r2SCAN-D4//ωB97X-D3(BJ) predicts that the gas-phase dissociation GeH(OMe)3 → GeH(OMe)2 + OCH3 (remark: not checked against measurements) has a bond dissociation energy D_0 of 3.57 eV.